Computed values

With RPA@PBEsol//r2SCAN+rVV10, we obtain for AlCl3 adsorbate on monoclinic HfO2(001) bearing 7.6 bridging F per nm² from fluorination (coverage 0.95 per nm², intact) (remark: not checked against measurements; one of several forms of this termination; counts from the monomer, though the vapour can be largely dimers; the surface is metastable, as it has a lower form) a binding energy to the surface (negative if bound) of -2.16 eV. Calculations on Cl2 + SiF2(SiH3)2 → SiF2Cl(SiH3) + SiH3Cl (in water) (undissociated molecules at 1 mol/L in pure water, no explicit solvent) with DLPNO-CCSD(T)/CBS//B3LYP-D4 plus ωB97M-V/SMD solvation (remark: checked against only a few measurements) yield a free energy of reaction ΔG_r (T = 25 °C) of -385.8 kJ/mol.